KNaZnS2 (potassium sodium zinc sulfide) (C2/c) by optPBE-vdW -> volume per atom 25 Å³ per atom
SrPd2SiP (I4mm), at the lattice parameters of SrPd2GeP by HSE06 -> density of electronic states g(E) within roughly 0.2 eV on either side of the Fermi level 0.337 states/eV per atom